First-principles data

Ni8Co2V (space group C2/m, No. 12) by r2SCAN meta-GGA (remark: metallic, and in good metals electrons carry most of the heat) -> B/G 2.20, longitudinal sound velocity vL 6.27 km s⁻¹, transverse sound velocity 3.34 km s⁻¹, average sound velocity 3.73 km s⁻¹, TD 504 K, theoretical minimum κL 1.5 W/m-K
SrAg3In2 (space group P63/mmc) by r2SCAN meta-GGA -> 4d orbital population per Ag atom (occupied states) 9.8, occupied Ag 4d band centre relative to EF -5.09 eV, 5s orbital population per In atom (occupied states) 1.5, occupied In 5s band centre relative to EF -5.54 eV, 5p orbital population per In atom (occupied states) 2.6, occupied In 5p band centre relative to EF -2.37 eV
Gd4N2Se3 (space group C2/m, No. 12) by r2SCAN meta-GGA -> separation of the two highest valence bands in the VBM spin channel 0.45 eV
PtCaGe2 (space group Immm, No. 71) by r2SCAN meta-GGA -> partial DOS of Ca 3d states at EF per eV and Ca atom 0.23, partial DOS of Pt 5d states at EF per eV and Pt atom 0.19, partial DOS of Ge 4s states at EF per eV and Ge atom 0.029, partial DOS of Ge 4p states at EF per eV and Ge atom 0.29